{"formula": "surface-bound Ni(CH₃NC(CH₃)NCH₂) on NiSi (111), Ni/Si-terminated", "xc": "rev-vdW-DF2", "remark": "this method missed its lab check", "formation energy relative to Ni(s), CH₄(g), NH₃(g) and H₂(g) [eV]": 2.17}
{"formula": "monoclinic ZrO2", "sg": "P21/c", "case": "interstitial F, net spin 2 μB at charge +1 and 1 μB at charge 0, in a metastable form at charge +1", "xc": "HISS", "remark": "the same atoms are lower as another defect; the host also self-traps holes; such values missed their lab check", "vertical photoionisation energy for hole release from charge state +1 [eV]": 2.17}
{"formula": "a-Ga-Zn-O (cation ratio Ga:Zn = 1:5)", "case": "Zn atom (bonded to 4 O; 3.73 Å from the defect) at an O vacancy (charge +2; the missing O was bonded to 1 Ga and 3 Zn; nearest metals Zn at 2.3 Å, Zn at 2.4 Å, Ga at 2.7 Å, Zn at 2.7 Å and Zn at 3.2 Å)", "xc": "HSE06 on r2SCAN geometries", "remark": "such values missed their lab check; a learned potential made the glass", "C_Q (e²qQ/h) of ⁶⁷Zn [MHz]": 15.3}
{"formula": "vitreous HfO₂", "case": "one H2O molecule, lowest-energy interstitial site of one cell, centre 2.21 Å from the nearest pristine host atom, shortest contact with the host H···O 1.47 Å", "xc": "r2SCAN+rVV10", "remark": "not checked against measurements; a learned potential made the glass; bonds of the glass change; for the intact gas, which may also react with the glass", "dissolution energy (referenced to the free gas, negative if favorable) [eV]": -0.59, "zero-point energy (ZPE) contribution to the energy of solution [eV]": 0.13}
{"formula": "Ti(HBr)NBr adsorbed on N/Ti-terminated TiN(100)", "xc": "rev-vdW-DF2", "remark": "this method missed its lab check", "formation energy relative to Ti(s), HBr(g), NH₃(g) and H₂(g) [eV]": -2.40}
{"formula": "EtOH adsorbed on Si(111), with one Cl on each top Si atom", "case": "adsorbed as the whole molecule, 0.87 per square nanometre", "xc": "rev-vdW-DF2//r2SCAN+rVV10", "remark": "not checked against measurements", "adsorption energy, negative when adsorption is favourable [eV]": -0.22}
{"formula": "La in place of Hf at the 180° domain wall on (010) in polar orthorhombic (Pca21) Hf0.5Zr0.5O2", "case": "with the tetragonal pattern reversed and the polar layers in register, which is locally Pbca, cations ordered in planes that alternate along c, at +1% biaxial strain across the polar axis, charge -1, defect at (0, 0, 0) of the non-polar parent's cell, one defect per 53 Å² of wall", "xc": "r2SCAN+rVV10", "remark": "not checked against measurements; uncorrected for its images' field, which can attract the wall", "defect–domain-wall binding energy (positive = attractive) [eV]": 0.089, "defect energy offset between the two domains, magnitude [eV]": 0.000}
{"formula": "ZrIr intermetallic", "sg": "Cmcm", "xc": "r2SCAN", "remark": "not checked against measurements", "Fermi surface area (both spin channels included) [Å⁻²]": 17.7, "average Fermi velocity [×10⁵ m/s]": 6.43, "DOS at E_F [states/(eV atom)]": 0.334}
{"formula": "MoP (molybdenum monophosphide)", "sg": "P6̄m2", "case": "isolated [101̄0] wire in vacuum, 0.44 nm in diameter,, 6 atoms per unit cell, composition Mo₃P₃, competing magnetic state with local moments up to 0.59 μ_B summing to 0.24 μ_B", "xc": "r2SCAN", "remark": "partly reconstructed from the ideal cut; magnetic here, unlike the bulk, perhaps spuriously", "total energy per 6-atom cell referenced to the spin configuration whose moments reach 0.49 μB and add up to 0.79 μB [eV]": 0.028}
{"formula": "MoOCl₄/anatase TiO₂(101) adsorption system with a bare substrate", "case": "coverage 0.86 per nm², reacted: split into MoOCl3 (on O and Ti) and Cl (on Ti), 1 Mo-Cl bond opened", "xc": "RPBE-D3//r2SCAN+rVV10", "remark": "not checked against measurements; other products may be lower", "reactive chemisorption energy, gas-phase reference (negative = exothermic) [eV]": -1.53}
{"formula": "gaseous Ir(CO)(N2)", "case": "name: carbonyl(dinitrogen)iridium", "xc": "binary-encounter-Bethe (BEB) theory on Hartree-Fock orbitals with an ωB97M-V threshold", "remark": "not checked against measurements; Hartree-Fock's electronic state may differ from DFT's", "total electron ionization cross section at 70 eV [Å²]": 11.3, "total electron ionization cross section at 100 eV [Å²]": 11.3, "total electron ionization cross section at 200 eV [Å²]": 9.37, "total electron ionization cross section at 500 eV [Å²]": 5.73, "total electron ionization cross section at 1000 eV [Å²]": 3.54}
{"formula": "clean (0001) surface of ruthenium", "case": "reaction Mo(MeCp)(CO)2(NO) → Mo(MeCp)(CO)(NO)* + CO* (Mo(MeCp)(CO)2(NO) = dicarbonyl(methylcyclopentadienyl)(nitrosyl)molybdenum), A = 1.01 nm², P = 10 Pa", "xc": "transition-state theory on optB88-vdW//r2SCAN+rVV10", "remark": "r2SCAN+rVV10 missed its lab check on sticking probabilities; a structure isn't fully relaxed", "Arrhenius E_a of the reaction from the adsorbed state at 250 °C [eV]": 0.47, "lg(k/s⁻¹) for the reaction starting from the adsorbed state, 250 °C": 9.1, "log k_b (base 10, backward reaction, s⁻¹) at 250 °C": 2.8, "log10 of the reactive uptake coefficient at 250 °C": 0.0}
{"formula": "amorphous In-Ga-Zn oxide (In:Ga:Zn = 1:3:2)", "case": "Zn atom (bonded to 3 O and 1 H; to 4 O without the defect; 1.67 Å from the defect) at interstitial H (charge -1; as H on metal; nearest metals Zn at 1.7 Å, Zn at 1.7 Å, Ga at 2.8 Å, Ga at 3.0 Å and Ga at 3.4 Å)", "xc": "HSE06 on r2SCAN geometries", "remark": "such values missed their lab check; a learned potential made the glass; usually not the lowest form at this charge", "C_Q (e²qQ/h) of ⁶⁷Zn [MHz]": -22.3}
{"formula": "wurtzite gallium mononitride", "case": "Mn replacing Ga (Mn_Ga), M_tot = 4 μ_B at q = 0, M_tot = 5 μ_B at q = -1", "xc": "r2SCAN + one-dimensional multiphonon theory with HSE06 coupling", "remark": "such values missed their lab check badly, and real capture can be far faster", "direct multiphonon-emission cross section for conduction-band electron capture at 300 K, q = 0 [cm²]": 5.4e-18}
{"formula": "native oxide of tungsten, modeled as amorphous WO₃ with 4.1 OH per nm²", "case": "reaction Mo(C6H6)2 → C12H11Mo* + H* (by C-H scission), A = 1.46 nm², P = 10 Pa", "xc": "transition-state theory on optB88-vdW//r2SCAN+rVV10", "remark": "r2SCAN+rVV10 missed its lab check on sticking probabilities; a higher saddle may lie on the way; a lower path may exist; an electron probably moves on adsorption; may be too low, as electrons probably enter the slab's coarsely sampled conduction band; one patch of a glass that a learned potential made; the adsorbed molecule is an ion; the path was followed in a higher electronic state; with estimated vibrations", "lg(k/s⁻¹) for the reaction starting from the adsorbed state, 250 °C": -3.3}
{"formula": "amorphous InGaZnO₄ surface with an OH density of 6.9 nm⁻²", "case": "reaction O-H* + O-AlMeCl* → (O)2AlCl* + CH4 (later ligand exchange; following O-H* + AlMe2Cl → O-AlMeCl* + CH4; the grafted Al is bonded to one O and one OH of the surface), 1.16 nm² supercell", "xc": "rev-vdW-DF2//r2SCAN+rVV10", "remark": "not checked against measurements; one patch of a glass that a learned potential made", "overall reaction energy, products separated [eV]": 0.45, "reaction energy to separated products at the most favourable site found [eV]": -0.03, "reaction energy ΔE before by-product desorption, products adsorbed [eV]": 0.33, "product desorption energy [eV]": 0.12}
{"formula": "Mg-substituted ZnO in the rocksalt structure (Mg cation-site fraction 25%)", "case": "stress-free, Zn₃₆Mg₁₂O₄₈ SQS supercell, one configuration", "xc": "HSE06 on r2SCAN+rVV10 geometries", "remark": "not checked against measurements", "E_VBM − E_VBM(wurtzite), aligned at the anions [eV]": 0.28, "ΔE_c relative to wurtzite (anion-aligned) [eV]": 0.50}
{"formula": "rutile tin(IV) oxide", "sg": "P4₂/mnm", "case": "V_Sn, defects of charge -4, no scattering by free electrons or holes, mean over crystal directions", "xc": "r2SCAN + T-matrix and Boltzmann transport", "remark": "this method missed its lab check on dopants that give free carriers; the defect's scattering is probably a little low; the change in the bonds probably reaches beyond the atoms calculated; a lower structure may have been missed; this charge state may not be the stable one", "defect concentration at which κ_latt(300 K) is 10% below its defect-free value [cm⁻³]": 8.3e+18, "defect concentration at which κ_latt(300 K) is 50% below its defect-free value [cm⁻³]": 1.1e+20}
{"formula": "lone Au ad-atom on Rh(111)", "case": "unreacted on the surface", "xc": "PBEsol", "remark": "the same calculation in r2SCAN+rVV10 missed its lab check", "atomic binding energy to the surface, referenced to the atom in vacuum (positive if bound) [eV]": 3.37}
{"formula": "transition state in the aqueous cleavage of the Si-Si bond of SiH2(SiH3)-SiH3 (a cluster model of silicon) by HF", "case": "no further explicit waters, etchant at 1 mol/L, direct path with no adduct; at this point: Si-F forms, Si-Si breaks and H transfer", "xc": "B3LYP-D4/C-PCM", "Si–Si distance to the leaving group [angstrom]": 2.625, "abs(ν_imag) [cm-1]": 956, "internuclear distance of the nascent Si–F bond [angstrom]": 2.448, "attack angle relative to the bond to the leaving group [deg]": 74}
{"formula": "gaseous GeH2(OH2)", "case": "name: aquadihydridogermanium", "xc": "binary-encounter-Bethe (BEB) theory on Hartree-Fock orbitals with an ωB97M-V threshold", "remark": "not checked against measurements", "total electron ionization cross section at 70 eV [Å²]": 7.22, "total electron ionization cross section at 100 eV [Å²]": 6.75, "total electron ionization cross section at 200 eV [Å²]": 5.10, "total electron ionization cross section at 500 eV [Å²]": 2.90, "total electron ionization cross section at 1000 eV [Å²]": 1.74}
{"formula": "hydroxylated α-cristobalite SiO₂(101) (4.9 OH/nm², single silanols)", "case": "etch step (*CH2)SiF2(CH3) + HCl(g) → *CH3 + SiClF2(CH3)(g) (HCl breaking the last Si-C back bond), cell area 1.63 nm²", "xc": "HSE06-D3(BJ)//r2SCAN+rVV10", "remark": "r2SCAN+rVV10 missed its lab check on barriers", "E(TS) − E(adsorbed reactants) [eV]": 1.86, "TS energy relative to isolated reactants [eV]": 1.40, "transition-state energy relative to the adsorbed products [eV]": 2.40}
{"formula": "fluorine solute at the Σ5 (310)[001] coincidence-site-lattice symmetric tilt boundary in bcc molybdenum", "case": "Γ = 1/0.78 atoms/nm²", "xc": "RPBE", "remark": "the same calculation in r2SCAN missed its lab check", "lowest segregation energy, referenced to a substitutional site in bulk Mo (negative values favour segregation) [eV]": -2.11}
{"formula": "gas-phase reaction B(NMe2)(OH)2 → B(NMe2)(OH) + OH", "xc": "PBE0-D3(BJ)", "remark": "not checked against measurements", "ΔH_diss(298 K) of the bond [kJ mol⁻¹]": 578.7, "reaction entropy at a temperature of 298 K and a pressure of 1 bar [J/(mol K)]": 161}